Computed values

| crystal | system | method | remark | vacuum level at the polarization's positive face minus that at its negative face [eV] |
|---|---|---|---|---|
| slab model of the orthorhombic Pca21 Hf0.5Zr0.5O2 (101) surface (free-standing, 12 cation layers) | polar axis along c, alternating Hf and Zr planes, clean surfaces | r²SCAN on r²SCAN+rVV10 geometries | not checked against measurements; it may have no barrier to the lower form; only metastable | -3.37 |
| slab model of the orthorhombic Pca21 ZrO2 (011) surface (free-standing, 8 cation layers) | polar axis: c, adsorbed NH3: 3 per face, cell area: 38 Å² | PBEsol on r²SCAN+rVV10 geometries | not checked against measurements; it may have no barrier to the lower form; some molecules are loosely bound and turn easily; sensitive to the arrangement of H; only metastable | -0.68 |
| slab model of the orthorhombic Pca21 HfO2 (001) surface (free-standing, 6 cation layers) | polar axis ∥ c, H2O coverage of 4 per 26 Å² cell on each face, face signs from as-cut P | PBEsol on r²SCAN+rVV10 geometries | not checked against measurements; the film left that phase as it relaxed, and what it became depends on the search; some molecules are loosely bound and turn easily; sensitive to the arrangement of H | -0.63 |